Simulation summary

gas-phase ion-pair formation e⁻ + SeH(NHMe) → SeH⁻ + NHMe⁺ (rearranged) + e⁻; ωB97M-V//ωB97X-D3(BJ) (remark: not checked against measurements); minimum energy thermochemically required for the reaction at 0 K: 6.02 eV
HfO2 (space group Pca21), N on O's site, charge +2, spin 1/2, on the O site with 3 Hf at a mean 2.10 Å, about C1 symmetry, nucleus: Hf with 7 O at 2.08 to 2.28 Å, 3.08 Å from the atom with the most spin; HSE (remark: the electron may be partly the host's own; the isotropic part lacks core polarization); ¹⁷⁷Hf isotropic hyperfine parameter a$_{iso}$: 21.6 MHz; b(¹⁷⁷Hf) in A∥ = a + 2b: 2.41 MHz
alpha-Al$_2$O$_3$, vacancy on the O sublattice next to Si substituting for Al, charge -2, spin 1/2, about C1 symmetry, nucleus: O with 4 Al at 1.85 to 1.97 Å, 2.96 Å from the atom with the most spin; HSE; l = 1 component of the spin population in the atom's PAW sphere: 0.014 electrons
the gas-phase ion-pair formation e⁻ + C5F12 → CF3CF2CFCF2CF3⁺ (rearranged) + F⁻ + e⁻, parent molecule: perfluoropentane; PBE0-D3(BJ)//ωB97X-D3(BJ) (remark: not checked against measurements); minimum energy thermochemically required for the reaction at 0 K: 10.79 eV
Mo(110), with half a layer of O in threefold hollows (2×1), I atom (bonded to Hf, and to Mo of the surface) of intact adsorbed HfI4, coverage 0.89 per nm²; r2SCAN on r2SCAN+rVV10 geometries; Bader charge on I in the ground state: -0.42 e; Bader atomic charge q(I) in the core-hole final state, hole charge counted: 0.02 e; screening electrons gained by the adsorbate with the core hole (Bader count, which overstates charge transfer): 0.66
Br⁺ production from gas-phase BrCl⁺ by loss of atomic chlorine; ωB97M-V//ωB97X-D3(BJ) (remark: not checked against measurements); dissociation energy at 0 K: 3.08 eV
gas-phase dissociative electron attachment e⁻ + GaCl3(PMe3) → GaCl2(PMe3) + Cl⁻; B2GP-PLYP-D3(BJ)//ωB97X-D3(BJ) (remark: not checked against measurements); minimum energy thermochemically required for the reaction at 0 K: 1.00 eV
CaNiN (calcium nickel nitride) (space group P4$_2$/mmc); r2SCAN + SOC (remark: not checked against measurements); combined area of the spin-up and spin-down Fermi surfaces: 21.9 Å⁻²; ⟨v$_F$⟩: 4.66 ×10⁵ m/s; density of states at the Fermi level: 0.428 states/(eV atom)
three-coordinate Si site (bonded to 2 Si and 1 O) close to the interface in the Si(001)/nitrided SiO$_2$ IL/HfO$_2$ stack, 0.4 Å into the Si from interface 4, the lower (001) face of Si against SiO2, total charge 0, reaction: Si• + H2 → Si-H + H; HSE (remark: one path at one site in one model; the released atom ends up bonded, not free; more than one step, with one saddle converged; this method missed its lab check); TS energy referenced to the separated reactants, neutral dangling bond and gas-phase H$_2$: 0.98 eV
bare GaN(10-10) surface, ordered monolayer of the thiol C18H38S (R-SH → RS* + H*, R = octadecyl, H* on a surface anion), 4.06 molecules per nm², 2 per cell; r2SCAN+rVV10 on rev-vdW-DF2 geometries (remark: this kind of calculation missed its lab check; such changes were mostly too negative); coating-induced vacuum level shift without band bending: -0.81 eV
Cl loss from SiClI$_2$* to give SiI$_2$* and Cl* on Si-terminated C49-TiSi$_2$(021) (a axis shortest, b axis longest); harmonic transition-state theory on rev-vdW-DF2 (remark: this method missed its lab check on barriers; an adsorbate has partly split; the barrier may be far too high, as the path may not begin at the reactant's lowest pose); 300 °C reverse rate constant per site at unit coverages, log10(k/s⁻¹): 1.7
CH$_3$CH$_2$CH$_2$CH$_3$ on Ru/Si-terminated RuSi(110) (CsCl prototype); rev-vdW-DF2; adsorbate C–C bond length: 1.52 angstrom
fragmentation of gas-phase Mg(SiH$_3$)Cl⁺ to SiH$_3$⁺ and neutral MgCl; ωB97M-V//ωB97X-D3(BJ) (remark: not checked against measurements); dissociation energy at 0 K: 1.52 eV
wurtzite AlN doped with 4.17% Gd on the cation sites, stress-free, one quasi-random Al46Gd2N48 cell; HSE; v$_L$ along c at constant D: 10.30 km/s
gas-phase dissociative electron attachment e⁻ + Mo(O)EtCl → MoEtCl + O⁻; CCSD(T)//ωB97X-D3(BJ) (remark: not checked against measurements; some of this molecule's thresholds have a large triples correction; a ground state's spin is unsure); minimum energy thermochemically required for the reaction at 0 K: 5.11 eV
CaAu$_2$Ge$_2$ (calcium gold germanide) (space group I4/mmm), r2SCAN structure; PBEsol + Boltzmann transport with a constant mean free path (remark: not checked against measurements); three-axis average of the transverse orbital MR at a field-mean free path product of 100 T nm: 1.0 %; three-axis average of the transverse orbital MR at a field-mean free path product of 1000 T nm: 26 %; orbital contribution to the longitudinal magnetoresistance at Bλ = 100 T nm, averaged over x, y and z: 0.25 %; orbital contribution to the longitudinal magnetoresistance at Bλ = 1000 T nm, averaged over x, y and z: 7.8 %
2H-AlN, In substituting for Al, charge 0; r²SCAN; average partial charge from Bader analysis of 4 nitrogen atoms 2.1 Å away from the defect center: -2.18 e; Q_N (Bader, single atom at r = 3.1 Å from the defect centre): -2.40 e; average partial charge from Bader analysis of 8 aluminum atoms 3.1 Å away from the defect center: 2.40 e; average partial charge from Bader analysis of 4 aluminum atoms 3.2 Å away from the defect center: 2.40 e; Q_Al (Bader, single atom at r = 5.0 Å from the defect centre): 2.40 e
dried amorphous SiO2, with strained, exposed Si and 1.4 free OH per nm², SiCl4 adsorbed, 1.45 nm² cell; transition-state theory on rev-vdW-DF2//r2SCAN+rVV10 (remark: not checked against measurements; one patch of a glass that a learned potential made; the slab has a lower form); activation energy for molecular desorption from the Arrhenius equation at 250 °C: 0.37 eV; 150 °C rate constant for desorption as the intact molecule, as log10(k/s⁻¹): 11.4; 250 °C rate constant for desorption as the intact molecule, as log10(k/s⁻¹): 12.3; 350 °C rate constant for desorption as the intact molecule, as log10(k/s⁻¹): 12.9
the gas-phase dissociation PbI3 → PbI2 + I; B2GP-PLYP-D3(BJ)//ωB97X-D3(BJ) (remark: not checked against measurements); bond dissociation energy (BDE) at 0 K: 0.65 eV
a-In–Ga–Zn–O with cation ratio In:Ga:Zn = 3:1:2, In atom (bonded to 5 O at 2.09 to 2.28 Å), defect-free, quenched sample 6; r²SCAN (remark: such values missed their lab check, which had only other elements; a learned potential made the glass); ¹¹⁵In quadrupolar coupling constant C_Q: 359 MHz; asymmetry parameter of the nuclear quadrupole interaction: 0.40
amorphous In-Ga-Zn oxide (In:Ga:Zn = 10:1:1), defect-free, quenched sample 4; LAK ΔSCF on r2SCAN geometries (remark: such values missed their lab check; a learned potential made the glass); mean O 1s − In 3d core-level binding energy difference minus that of crystalline In$_2$O$_3$: -0.15 eV; change in the site-averaged binding-energy spacing ΔE$_B$(O 1s − Ga 2p) on going from crystalline β-Ga$_2$O$_3$ to the sample: -0.38 eV; mean O 1s − Zn 2p core-level binding energy difference minus that of crystalline ZnO: -0.58 eV
rutile MgF$_2$ (space group P4$_2$/mnm), In substituting for Mg; r2SCAN with HSE06 band edges (remark: such peaks were too low in GaN; this method missed its lab check on levels); PL peak position for radiative hole capture by the 0 charge state: 4.73 eV
non-crystalline InGaZnO$_4$ with 6.9 surface OH groups per square nanometer, reaction O-H* + HfCl4 → O-HfCl3* + HCl, 1.16 nm² cell, gas at 10 Pa; transition-state theory on optB88-vdW//r2SCAN+rVV10 (remark: r2SCAN+rVV10 missed its lab check on sticking probabilities; one patch of a glass that a learned potential made; the slab has a lower form); lg(k$_{rev}$/s⁻¹), T = 250 °C: 10.4; log10 of the reactive sticking probability at 250 °C: 0.0
P-O cleavage in PO(OH)$_2$-OPO(OH)$_2$ (cluster model of PSG, etchant: HF$_2$⁻, solvent: water), 3 further explicit waters, etchant at 1 mol/L, associative path; ωB97M-V/C-PCM//B3LYP-D4 (remark: this method missed its lab check; in ωB97M-V/SMD it lies below a neighboring minimum, so is no barrier from that side); relative Gibbs energy of TS2 (hydrogen transfer, 25 °C, separated reactants as zero): 11.4 kJ mol⁻¹
homoepitaxial Ru adatom on hcp Ru(0001), ideal cut; r²SCAN (remark: not checked against measurements; uses lower magnetic states in which it wasn't relaxed); Vineyard prefactor: 19 THz; abs(ν$_{imag}$) at the saddle point: 2.4 THz
the reactant complex of the gas-phase oxidative addition NiCl2 + Si2H6 → Ni(SiH3)2Cl2, triplet; ωB97X-D3(BJ); scissile Si–Si bond distance: 2.32 angstrom; Si–Si Mayer bond order (breaking bond): 0.89; Ni–Si distance (bond formed in the reaction): 2.69 angstrom; Mayer bond order of the Ni–Si bond formed in the reaction: 0.25
wurtzite ZnO (space group P63mc), In on Zn's site next to a vacancy of Zn, charge -1; r²SCAN; Q_Zn (Bader, single atom at r = 3.5 Å from the defect centre): 1.27 e; Q_Zn (Bader, single atom at r = 3.6 Å from the defect centre): 1.27 e; average partial charge from Bader analysis of 2 zinc atoms 4.2 Å away from the defect center: 1.27 e; average partial charge from Bader analysis of 2 zinc atoms 4.4 Å away from the defect center: 1.27 e
aqueous cleavage of the Si-O bond of Si(OH)-O at a corner of the prism Si6O9, on the edge between its two triangles, whose other corners bear H (a cluster model of SiO2) by water, 3 further explicit waters, in pure water, associative path; ωB97M-V/SMD//B3LYP-D4 (remark: this method missed its lab check); relative electronic energy of the pre-reactive complex (separated reactants set to zero): -41.1 kJ mol⁻¹; electronic energy of TS1 (Si–O bond formation) relative to the isolated reactants: -9.2 kJ mol⁻¹; electronic energy of INT1 (adduct) relative to the isolated reactants: -19.2 kJ mol⁻¹; E$_{el}$(TS2, 2 H transfers) − E$_{el}$(separated reactants): 19.4 kJ mol⁻¹; electronic energy of the second reaction intermediate (adduct) measured from the reactants at infinite separation: 14.7 kJ mol⁻¹; electronic energy of the third transition state relative to the separated reactants (Si-O breaks and 2 H transfers): 47.4 kJ/mol
a-In–Ga–Zn–O with cation ratio In:Ga:Zn = 1:3:2, O atom (bonded to 1 In, 1 Ga and 1 Zn; 3.00 Å from the defect) at an O vacancy (charge +2; the missing O was bonded to 1 In, 1 Ga and 1 Zn; nearest metals In at 2.4 Å, Zn at 2.4 Å, Ga at 3.2 Å, Ga at 3.3 Å and In at 3.4 Å); HSE06 on r2SCAN geometries (remark: such values missed their lab check; a learned potential made the glass; includes a lasting rearrangement of the glass); nuclear quadrupole coupling constant C_Q of ¹⁷O: 6.43 MHz
single Hf atom on unsupported 1H-phase WS$_2$ monolayer with one substitutional O at an upper-face S site; r2SCAN+rVV10 (remark: this method missed its lab check; a lower state that displaces an atom of the sheet isn't counted); binding energy at the most stable site, relative to the free atom (positive = bound): 3.69 eV; most favorable site energy measured from bulk hafnium: 2.99 eV; relative energy of the deepest site (zero: adatom on pristine sheet): -1.52 eV
Cl on the O site of o-Hf$_{0.5}$Zr$_{0.5}$O$_2$ sandwiched between TiN(111) electrodes having 5.6 more O per nm², 7.3 Å from the electrode's outer plane at interface 1, in the orthorhombic Hf0.5Zr0.5O2, at a site bonded to 2 Hf + 1 Zr, 6.3×10¹³ per cm²; r²SCAN (remark: one site in one model; not checked against measurements); E$_f$ at the electrode's E$_F$ (Cl$_2$ and O$_2$ molecule references): 5.63 eV
amorphous silicon oxycarbide with 9% C and no H (modelled as Si42C10O64), reaction Si-C + HF → Si-F + H-C of one molecule with one Si-C bond, at one 2.05 Å bond picked for a low transition state, with the attacked Si bonded to 2 O and 2 C, and the leaving C to 4 Si at angles of 100°, 101° and 113° to the bond; rev-vdW-DF2 on r2SCAN+rVV10 geometries (remark: the same calculation in r2SCAN+rVV10 missed its lab check on reaction energies; the glass is a bond-switching model); energy of reaction from the separated gas molecule and glass, negative when energetically favored: -1.17 eV